Calculated properties

Crystal, Symmetry, Case, Method, Result
Pb3ZnSe3Te, R3m, -, r2SCAN, hole conductivity effective mass (directional harmonic mean) 0.653 mₑ
YScAl2N4, C2/m, "+2.4% equibiaxial strain in (010), other strain components zero", PBEsol, elastic strain energy 17.00 meV/atom; mean in-plane normal stress in the tension-positive convention 10.01 GPa